With MACE-MPA-0 (machine-learned potential), we obtain for Ba3ZrRu2O9 (P-3m1) a bulk modulus of 156 GPa.

Calculations on Mg3P2 (P-3m1) with PBEsol yield an effective mass of electrons of 0.33 mₑ.